Simulation summary

| compound | symmetry | theory | arithmetic mean of the Voigt and Reuss shear moduli [GPa] | Young's modulus (Voigt–Reuss–Hill average) [GPa] | ω_max(Γ) of the simulation cell [cm-1] | enthalpy of mixing ΔH_mix from the P4/mmm end members CaIn₂Bi and CaIn₂Sb [meV atom⁻¹] | Voigt-Reuss-Hill Poisson ratio ν_VRH | aggregate compressional wave velocity V_P [km/s] |
|---|---|---|---|---|---|---|---|---|
| Ca3In6BiSb2 | C2/m | PET-OMat-S (machine-learned potential) | 13.65 | 36.51 | 169.9 | -0.366 | 0.337 | 2.989 |